Relaxed structures from a DFT study of an ordered monolayer of the silanetriol C11H27NO3Si (O-H* + R-Si(OH)3 → O-Si(OH)2R* + H2O, R = 11-aminoundecyl) on hydroxylated α-Al2O3(0001), with 15.3 bridging OH per nm²

They can include metastable forms, forms that only their symmetry keeps from distorting, and reference structures, such as a clean host or a free molecule. Many lattices were held, and may come from another functional. Learned potentials proposed many of the starting structures, and made any amorphous part.

A slab (7 Al, 11 C, 28 H, 1 N, 14 O and 1 Si atoms), relaxed in rev-vdW-DF2 with the first 5 atoms held:
62
Lattice="4.4914 -1.5559 0 -0.8983 4.6676 0 0 0 48" pbc="T T F"
Al 0.001 0 1
O 2.917 -0.966 1.137
O 1.299 1.069 1.137
O 3.871 1.453 1.137
Al 0.899 2.593 2.002
Al 2.696 0.521 2.3
O -0.217 1.626 3.303
O 2.301 2.115 3.289
O 0.618 4.045 3.306
Al 0 0.002 4.184
Al 0.902 2.595 4.637
O 1.136 0.974 5.499
O 3.852 1.676 5.513
O 2.224 3.573 5.502
Al 2.706 0.504 6.422
Al 0.007 0.004 6.799
O 1.587 -0.439 7.537
H 0.339 2.318 7.487
O 4.142 0.058 7.589
O 2.58 2.076 7.925
H 1.849 -0.493 8.496
H 0.161 1.289 9.187
Si 2.217 2.078 9.541
O 0.902 1.141 9.834
O 1.742 3.67 9.804
H 1.157 3.811 10.572
H 3.912 0.786 10.918
C 3.326 1.709 11.015
H -0.485 4.126 11.101
H 1.701 0.898 12.254
C 2.495 1.666 12.314
H 1.962 2.628 12.458
H 3.808 0.388 13.472
C 3.356 1.398 13.552
H -0.285 3.665 13.569
H 1.697 0.84 14.83
C 2.574 1.518 14.859
H 2.158 2.543 14.937
H 3.772 0.172 16.064
C 3.405 1.217 16.107
H -0.181 3.412 16.109
H 1.712 0.814 17.398
C 2.63 1.437 17.406
H 2.277 2.488 17.443
H 3.763 0.074 18.654
C 3.438 1.134 18.667
H -0.122 3.291 18.661
H 1.732 0.814 19.963
C 2.663 1.416 19.955
H 2.335 2.475 19.957
H 3.761 0.067 21.245
C 3.46 1.134 21.228
H -0.087 3.27 21.206
H 1.731 0.911 22.514
C 2.687 1.473 22.502
H 2.412 2.545 22.499
H 3.702 0.083 23.808
C 3.461 1.168 23.779
H -0.065 3.263 23.766
H 1.807 1.134 25.002
N 2.706 1.625 24.957
H 3.207 1.379 25.814

A slab (7 Al, 11 C, 28 H, 1 N, 14 O and 1 Si atoms), relaxed in rev-vdW-DF2 with the first 5 atoms held:
62
Lattice="4.4914 -1.5559 0 -0.8983 4.6676 0 0 0 48" pbc="T T F"
Al 0.001 0 1
O 2.917 -0.966 1.137
O 1.299 1.069 1.137
O 3.871 1.453 1.137
Al 0.899 2.593 2.002
Al 2.695 0.518 2.3
O -0.215 1.625 3.301
O 2.298 2.11 3.305
O 0.613 4.046 3.29
Al 0.002 0.002 4.18
Al 0.902 2.595 4.64
O 3.086 -1.051 5.495
O 1.113 0.936 5.504
O -0.61 3.238 5.511
Al 2.69 0.532 6.437
Al 3.591 3.109 6.782
O 2.379 2.026 7.524
H 0.403 2.173 7.539
O 4.103 0.026 7.6
O 1.427 -0.385 7.893
H 2.195 2.028 8.496
H 3.662 0.379 9.126
Si 1.705 -0.445 9.537
O 1.257 2.626 9.756
O 2.999 0.506 9.866
H 1.688 2.409 10.603
H 4.321 -0.811 10.684
C 0.529 -0.057 10.943
H 3.546 2.136 11.124
H 2.053 1.066 12.082
C 1.241 0.335 12.256
H 1.743 -0.544 12.706
H -0.221 1.823 12.783
C 0.247 0.935 13.252
H 3.911 -1.338 13.419
H 1.72 1.997 14.431
C 0.847 1.336 14.598
H -0.551 2.94 14.949
H 1.239 0.441 15.117
C -0.166 2.052 15.488
H 3.448 -0.163 15.639
H 1.253 3.146 16.708
C 0.373 2.489 16.849
H 3.452 2.542 17.124
H 0.742 1.606 17.405
C 3.819 1.663 17.688
H 2.937 1.005 17.819
H 1.598 -0.33 18.934
C -0.177 3.673 19.06
H 3.776 -0.956 19.277
H 0.187 2.8 19.633
C 3.241 2.846 19.864
H 2.366 2.179 19.984
H 0.974 0.902 21.126
C 0.115 0.215 21.237
H 3.134 0.226 21.41
H -0.421 4.022 21.831
C 3.505 -0.626 22.007
H 1.751 3.349 22.147
N 4.018 -0.082 23.278
H 3.263 0.391 23.782
H 4.324 -0.853 23.88

A slab (7 Al, 11 C, 28 H, 1 N, 14 O and 1 Si atoms), relaxed in rev-vdW-DF2 with the first 5 atoms held:
62
Lattice="4.4914 -1.5559 0 -0.8983 4.6676 0 0 0 48" pbc="T T F"
Al 0.001 0 1
O 2.917 -0.966 1.137
O 1.299 1.069 1.137
O 3.871 1.453 1.137
Al 0.899 2.593 2.002
Al 2.696 0.52 2.301
O -0.217 1.625 3.302
O 2.3 2.115 3.29
O 0.617 4.044 3.305
Al 0 0.002 4.178
Al 0.902 2.594 4.642
O 1.137 0.97 5.502
O 3.85 1.67 5.508
O 2.221 3.577 5.506
Al 2.709 0.513 6.454
Al 0.007 -0.002 6.769
O 1.574 -0.422 7.545
H 0.381 2.252 7.543
O 4.146 0.033 7.607
O 2.551 2.037 7.885
H 0.803 4.029 8.502
H -0.006 1.09 9.22
Si 2.556 2.292 9.527
O 1.04 2.982 9.758
O 0.069 0.345 9.876
H 0.897 3.461 10.594
H 3.425 0.28 10.829
C 2.731 1.114 10.983
H 1.72 0.71 11.139
C 3.144 1.881 12.259
H 2.679 2.885 12.297
H -0.257 3.631 12.265
H 3.111 0.077 13.463
C 2.766 1.127 13.536
H 1.661 1.079 13.607
C 3.337 1.756 14.806
H 3.115 2.843 14.814
H -0.049 3.231 14.79
H 2.949 0.029 16.055
C 2.794 1.126 16.089
H 1.696 1.275 16.13
H 0.033 3.046 17.338
C 3.433 1.687 17.359
H 3.326 2.79 17.369
H 2.913 0.005 18.623
C 2.838 1.111 18.643
H 1.753 1.338 18.677
C 3.509 1.641 19.91
H 3.452 2.748 19.92
H 0.098 2.951 19.882
H 2.932 -0.016 21.179
C 2.897 1.092 21.198
H 1.822 1.36 21.235
H 0.172 2.851 22.443
C 3.599 1.599 22.457
H 3.596 2.708 22.459
H 2.937 -0.008 23.745
C 2.962 1.097 23.748
H 1.905 1.441 23.788
N 3.755 1.528 24.911
H -0.71 4.108 24.949
H 3.307 1.221 25.777

A slab (21 Al, 22 C, 59 H, 2 N, 40 O and 2 Si atoms), relaxed in rev-vdW-DF2 with the first 15 atoms held:
146
Lattice="2.6948 7.7793 0 -5.3896 6.2234 0 0 0 48" pbc="T T F"
Al -0.897 4.668 1
Al -5.389 6.224 1
Al -1.796 9.335 1
O -0.621 3.009 1.137
O -2.472 5.258 1.137
O 0.401 5.737 1.137
O -4.091 7.293 1.137
O -1.519 7.677 1.137
O 1.121 8.369 1.137
O -3.37 9.925 1.137
O -0.498 10.404 1.137
O -2.417 12.344 1.137
Al 0.899 2.594 2.002
Al -3.592 4.149 2.002
Al 0.001 7.261 2.002
Al -1.795 2.076 2.299
Al 1.797 5.188 2.3
Al -2.694 6.742 2.3
O -0.222 1.627 3.301
O -2.19 3.672 3.297
O 0.615 4.048 3.305
O -3.873 5.597 3.304
O -1.113 6.289 3.304
O 1.402 6.781 3.299
O -3.09 8.335 3.285
O -0.278 8.712 3.296
O -2.01 10.96 3.299
Al -0.898 4.668 4.189
Al -5.387 6.229 4.182
Al -1.794 9.333 4.163
Al 0.895 2.594 4.64
Al -3.586 4.148 4.645
Al 0.006 7.261 4.641
O -0.626 3.238 5.523
O -2.274 5.145 5.522
O 0.23 5.646 5.53
O -4.273 7.183 5.476
O -1.52 7.891 5.495
O 1.302 8.244 5.526
O -3.169 9.809 5.477
O -0.649 10.298 5.499
O -2.437 12.563 5.515
Al -2.702 6.75 6.426
Al -3.574 11.386 6.438
Al -1.774 2.069 6.478
Al -1.79 9.345 6.739
Al -0.886 4.682 6.795
Al 2.672 7.776 6.78
H -1.43 11.589 7.545
O -0.381 1.542 7.644
O 0.679 4.237 7.598
O -3.829 5.768 7.569
O -2.959 8.255 7.641
O -0.267 8.861 7.627
O -2.142 10.908 7.597
H 0.38 2.169 7.677
O -1.288 6.242 7.707
H -0.563 6.917 7.722
O -1.962 3.569 7.804
O 1.653 6.701 7.907
H 0.981 4.361 8.525
H -3.888 6.026 8.512
H -2.7 8.031 8.552
H -0.269 9.186 8.553
H -1.874 5.719 9.221
Si -2.019 3.534 9.464
Si 1.829 6.612 9.546
H -1.543 10.66 9.665
H 0.354 3.038 9.804
O -3.494 11.182 9.923
O -2.224 5.119 9.952
O -0.634 10.432 9.979
O -4.865 5.777 10.084
H -0.626 1.681 10.225
H -3.98 5.359 10.243
H 0.044 8.233 10.208
C -0.569 2.772 10.343
C 0.469 7.314 10.634
H -0.367 6.59 10.673
H 1.545 4.752 10.81
C -0.4 3.13 11.827
H -3.625 9.262 11.773
H -0.449 4.225 11.971
H 1.883 8.22 12.016
C 0.953 7.636 12.069
H -4.387 7.733 12.141
H -1.237 2.718 12.421
H 1.78 5.647 12.438
C -4.456 8.816 12.36
H 0.203 8.283 12.562
C 1.191 6.421 12.97
H 0.215 5.958 13.207
H -4.204 5.721 13.384
H -2.076 9.351 13.504
C -4.184 9.061 13.843
H -1.67 11.802 13.857
H -2.502 7.705 13.978
H 0.969 3.886 14.103
C -2.724 8.77 14.191
C -1.917 12.837 14.171
C 1.949 6.753 14.264
H 0.531 2.211 14.459
H 1.69 7.779 14.588
H -1.891 5.609 14.847
H 1.606 6.086 15.075
H -0.244 9.387 15.16
H -2.296 3.957 15.335
C -3.944 5.352 15.516
C -2.454 5.022 15.601
C -2.328 9.097 15.629
H -0.642 7.749 15.685
H -4.099 6.417 15.777
H -2.548 10.162 15.838
C -0.851 8.816 15.893
H -2.952 8.513 16.334
H -1.776 12.555 16.302
H 0.171 5.544 16.386
H -1.01 1.652 16.711
H -0.231 3.896 16.878
C -1.882 5.291 16.995
C -0.398 4.96 17.135
H -2.045 6.355 17.256
H 1.315 7.803 17.288
C -0.371 9.157 17.303
C 1.121 8.874 17.487
H -0.575 10.225 17.515
H -2.458 4.708 17.741
H -0.955 8.58 18.048
H -3.176 11.879 17.99
H -4.397 7.976 18.158
H -3.537 10.159 18.257
C 0.161 5.245 18.529
C 1.655 4.959 18.643
H -0.025 6.299 18.807
H -4.723 6.355 18.818
C -1.026 1.467 18.863
C -4.916 7.438 18.974
H -1.227 2.533 19.074
H -0.373 4.628 19.277
H 1.144 8.661 19.644
N -3.272 11.379 20.023
H -2.255 11.278 20.075
N -4.383 7.948 20.249
H -3.381 7.751 20.315
H -3.665 10.63 20.605
H -4.823 7.447 21.027

A slab (21 Al, 22 C, 59 H, 2 N, 40 O and 2 Si atoms), relaxed in rev-vdW-DF2 with the first 15 atoms held:
146
Lattice="1.7966 12.4468 0 -4.4914 1.5559 0 0 0 48" pbc="T T F"
Al -4.49 1.556 1
Al -0.897 4.668 1
Al -1.796 9.335 1
O -1.574 0.59 1.137
O -3.192 2.625 1.137
O -0.621 3.009 1.137
O -2.472 5.258 1.137
O 0.401 5.737 1.137
O -1.519 7.677 1.137
O 1.121 8.369 1.137
O -0.498 10.404 1.137
O -2.417 12.344 1.137
Al -3.592 4.149 2.002
Al 0.001 7.261 2.002
Al -0.897 11.929 2.002
Al -1.795 2.077 2.301
Al -2.693 6.741 2.304
Al 0.898 9.854 2.296
O -0.214 1.629 3.302
O -2.187 3.673 3.302
O -3.873 5.598 3.314
O -1.118 6.291 3.308
O -3.092 8.336 3.301
O -0.283 8.712 3.294
O -2.014 10.956 3.295
O 0.497 11.444 3.286
O -1.181 13.383 3.288
Al -0.896 4.669 4.197
Al -1.794 9.338 4.173
Al 1.794 12.443 4.162
Al 0.004 7.26 4.641
Al -0.902 11.93 4.632
Al -3.591 4.151 4.651
O -1.377 0.478 5.465
O -3.345 2.526 5.501
O -0.635 3.225 5.545
O -2.28 5.133 5.541
O 0.222 5.616 5.503
O -1.513 7.905 5.509
O -3.201 9.836 5.509
O -0.687 10.296 5.504
O -2.428 12.564 5.477
Al -1.786 2.026 6.45
Al -2.674 6.75 6.444
Al 0.877 9.878 6.464
Al -4.479 1.57 6.732
Al -0.902 4.647 6.813
Al -1.816 9.366 6.755
H -0.38 6.76 7.547
O -2.954 1.077 7.58
O -0.388 1.538 7.619
O -3.8 5.754 7.626
O -3.002 8.252 7.593
O -2.209 10.925 7.65
O 0.633 11.395 7.612
H 0.315 2.225 7.662
O -1.223 6.243 7.663
H -1.46 11.578 7.656
O -0.33 9.018 7.776
O -1.921 3.594 7.929
H -2.923 1.337 8.536
H 0.84 11.233 8.548
H -3.668 5.911 8.576
H -2.813 8.164 8.558
H -1.358 6.993 9.204
H -2.68 10.294 9.213
Si -0.304 8.904 9.446
Si -1.872 3.362 9.557
O -1.443 7.768 9.829
O -3.065 2.259 9.935
H -3.959 2.688 9.852
O 1.175 8.325 9.857
H -1.045 11.276 9.917
O -0.452 2.617 10.055
H -2.546 5.683 10.345
C -0.58 10.453 10.486
H 1.453 11.311 10.526
H -0.015 5.729 10.679
C -2.009 4.813 10.756
H -0.208 2.904 10.957
H -1.343 10.166 11.233
C 0.652 11.003 11.229
C -0.711 5.307 11.427
H -0.195 12.979 11.465
H -2.664 4.421 11.561
H 1.107 10.209 11.847
H -0.168 4.466 11.908
H -1.622 7.143 12.077
C 0.267 12.202 12.103
H -4.045 2.195 12.194
H 0.927 7.334 12.228
C -0.98 6.357 12.507
H -0.527 11.884 12.809
C -0.37 0.37 12.889
H -1.299 2.327 13.025
C 0.29 6.997 13.069
H -1.558 5.886 13.327
H -0.577 8.947 13.398
H 0.882 6.243 13.625
H -2.634 13.618 13.574
C -0.791 1.601 13.695
H -3.374 4.183 13.662
H -2.582 10.707 13.811
C -0.021 8.184 13.979
H -1.559 1.31 14.438
C -4.122 3.85 14.409
H -0.61 4.217 14.627
C 1.212 8.829 14.611
H -0.712 7.862 14.784
H 0.337 10.786 14.896
H -3.594 3.116 15.048
H -2.686 6.137 15.164
H -2.727 9.629 15.202
C -0.059 3.493 15.258
H -1.687 12.543 15.384
C 0.868 10.024 15.5
C -3.38 5.758 15.938
H -0.783 3.152 16.025
C -2.403 12.216 16.165
H 0.086 6.081 16.252
H 0.148 9.712 16.282
H 1.164 12.596 16.447
H -2.799 5.025 16.529
H -1.921 7.99 16.666
C 0.692 5.364 16.839
H -1.869 11.456 16.767
H -2.644 1.956 16.885
C -2.765 13.411 17.049
C -2.608 7.648 17.462
H 0.031 4.986 17.645
C -3.35 1.648 17.682
H 0.919 8.014 17.68
H 1.026 11.522 17.841
H 0.185 2.02 17.886
H -2.033 6.938 18.089
C -3.008 8.854 18.303
H -1 13.374 18.315
H -1.97 3.957 18.362
C -3.72 2.88 18.514
N -1.812 9.547 18.809
N -2.607 3.638 19.098
H 0.792 6.963 19.108
H 0.099 1.022 19.338
H -2.076 10.38 19.34
H -1.299 8.936 19.452
H -2.05 3.042 19.717

A slab (21 Al, 22 C, 59 H, 2 N, 40 O and 2 Si atoms), relaxed in rev-vdW-DF2 with the first 15 atoms held:
146
Lattice="1.7966 12.4468 0 -4.4914 1.5559 0 0 0 48" pbc="T T F"
Al -4.49 1.556 1
Al -0.897 4.668 1
Al -1.796 9.335 1
O -1.574 0.59 1.137
O -3.192 2.625 1.137
O -0.621 3.009 1.137
O -2.472 5.258 1.137
O 0.401 5.737 1.137
O -1.519 7.677 1.137
O 1.121 8.369 1.137
O -0.498 10.404 1.137
O -2.417 12.344 1.137
Al -3.592 4.149 2.002
Al 0.001 7.261 2.002
Al -0.897 11.929 2.002
Al -1.795 2.077 2.299
Al -2.695 6.741 2.3
Al 0.899 9.854 2.298
O -0.214 1.623 3.302
O -2.193 3.67 3.293
O -3.877 5.599 3.301
O -1.121 6.296 3.3
O -3.091 8.34 3.299
O -0.281 8.713 3.301
O -2.012 10.956 3.303
O 0.499 11.444 3.296
O -1.178 13.38 3.293
Al -0.901 4.671 4.183
Al -1.797 9.335 4.176
Al -2.69 13.999 4.174
Al -3.599 4.149 4.644
Al 0 7.261 4.643
Al -0.893 11.931 4.636
O -1.376 0.483 5.486
O -3.354 2.524 5.513
O -0.647 3.225 5.514
O -2.29 5.134 5.51
O 0.214 5.628 5.481
O -1.517 7.906 5.518
O -3.201 9.826 5.528
O -0.677 10.284 5.515
O -2.416 12.567 5.484
Al -2.699 6.738 6.442
Al -1.779 2.058 6.453
Al 0.894 9.881 6.453
Al 0 0.023 6.76
Al -0.929 4.672 6.782
Al -1.796 9.332 6.763
O -2.949 1.072 7.589
O -0.359 1.567 7.648
H -4.125 3.792 7.625
O -3.838 5.758 7.554
O -2.994 8.256 7.635
O -2.176 10.934 7.606
O 0.645 11.376 7.624
H -1.424 11.586 7.581
O -1.308 6.222 7.66
H -0.511 6.801 7.682
O -1.976 3.54 7.863
O -0.322 8.972 7.858
H -2.786 1.198 8.539
H -3.848 5.966 8.513
H -2.775 8.023 8.555
H 0.866 11.113 8.551
H -2.085 10.376 9.024
Si -1.696 3.375 9.484
Si -0.386 9.114 9.526
H -1.489 0.833 9.698
O -1.821 9.868 9.867
O -0.326 4.161 9.972
H -0.178 6.659 9.963
O 0.776 10.197 10.057
H 0.453 3.542 10.162
C -1.728 1.69 10.35
O -2.811 4.292 10.355
H -2.891 11.307 10.363
C -0.311 7.566 10.573
H -2.026 13.583 10.688
H -2.424 7.117 10.872
H -0.819 1.767 10.983
H -2.336 4.769 11.064
H 0.599 7.651 11.195
C -2.912 1.356 11.277
C -1.537 7.365 11.487
H -0.425 11.772 11.545
H -3.171 2.231 11.901
H -0.827 5.39 11.994
H -1.799 8.302 12.012
C -0.777 12.609 12.175
H -2.795 11.855 12.429
C -1.293 6.252 12.512
H -3.376 5.604 12.581
H 0.088 12.884 12.815
C -1.923 12.115 13.058
H -0.521 6.587 13.231
H -1.042 10.15 13.231
C -2.535 5.785 13.28
H -1.808 3.752 13.419
H -2.274 12.927 13.724
H -2.893 6.59 13.949
H 1.052 8.345 13.874
C -1.523 10.898 13.893
H 0.248 2.088 13.973
C -2.263 4.513 14.086
C -2.694 10.241 14.622
H -0.744 11.19 14.626
C -3.499 3.909 14.751
H -2.66 1.922 14.945
H -1.497 4.726 14.857
H -1.728 8.319 14.881
H 1.275 9.437 15.245
H -3.987 4.667 15.393
H 0.317 6.464 15.437
C -2.277 9.059 15.497
H 1.179 12.609 15.473
C -3.168 2.671 15.584
C -3.451 8.376 16.198
C -4.384 2.032 16.252
H -1.551 9.411 16.258
H -2.43 2.95 16.363
H -2.48 6.462 16.484
H -1.692 12.529 16.524
H 0.492 7.566 16.804
H -0.417 1.237 16.862
H -0.475 4.661 16.997
H 0.324 10.764 17.005
C -3.041 7.202 17.088
C -2.233 13.28 17.131
C 0.263 4.963 17.768
C 1.043 11.074 17.79
H -3.318 1.156 17.917
H -3.281 4.586 17.924
H -2.334 7.558 17.863
H -2.511 10.699 18.023
H -0.262 5.678 18.428
H 0.509 11.809 18.42
H -1.153 2.747 18.525
H -0.403 8.871 18.535
C -3.833 5.292 18.583
C 1.403 9.862 18.644
N -0.52 3.141 19.227
N 0.2 9.28 19.255
H -3.126 5.583 19.379
H -2.412 11.726 19.459
H -0.247 2.373 19.844
H 0.45 8.523 19.895
